Computed values

Q: What does GGA-PBEsol give for Ga₄Al₂P₅As (space group P1)?
A: The empirical Vickers hardness estimate is 7.371 GPa, the vL (polycrystal) is 6.260 km/s, the polycrystalline transverse sound velocity is 3.596 km/s and the θD from elastic constants is 433.6 K.

Task: estimate the GGA-PBEsol result for InAl₂B₃P₃Sb₃ (space group P31m).
Answer: empirical Vickers hardness estimate 8.247 GPa, vL (polycrystal) 5.905 km/s, polycrystalline transverse sound velocity 3.459 km/s and θD from elastic constants 420.7 K

Q: What does GGA-PBEsol give for Al₄GaInN₂P₄ (space group Cm)?
A: The empirical Vickers hardness estimate is 7.941 GPa, the vL (polycrystal) is 6.997 km/s, the polycrystalline transverse sound velocity is 3.859 km/s and the θD from elastic constants is 494.0 K.

Task: estimate the GGA-PBEsol result for Ge₇C (space group P4̄3m).
Answer: empirical Vickers hardness estimate 7.532 GPa, vL (polycrystal) 5.247 km/s, polycrystalline transverse sound velocity 3.025 km/s and θD from elastic constants 369.5 K